{"formula": "amorphous SiO2 with 4.1 Si-CH3 per nm²", "case": "N atom (in NO; bonded to O, and to C of the surface) of reacted NO (turned into CH3NO (with CH3 from the slab, on Si)), coverage 0.69 per nm²", "xc": "r2SCAN ΔSCF on r2SCAN+rVV10 geometries", "remark": "its lab check passed, but had no case like this; one small patch, and a learned potential made the glass; other products may be lower; less sure, as electrons probably drifted into a level that the hole pulls down; about the mean of a spin-split line", "BE(N 1s) relative to E_vac of the surface prior to adsorption (single-line experimental calibration) [eV]": 405.91}
{"formula": "(100) HfF4", "case": "ligand transfer F* + Al(CH3)3 → CH3* + AlF(CH3)2, which hands CH3 to a top Hf atom (originally bonded to 6 F; already with 2 CH3 in place of as many F), 1.52 nm² surface cell", "xc": "ωB97M-V//r2SCAN+rVV10", "remark": "r2SCAN+rVV10 missed its lab check on barriers; a higher saddle may lie on the way; a lower path may exist; the barrier may be largely the molecule's release from another site; the saddle covers only part of the step; the saddle may be that of another motion", "E_a from the adsorbed state [eV]": 1.77, "transition-state energy relative to the separated reactants [eV]": 0.39}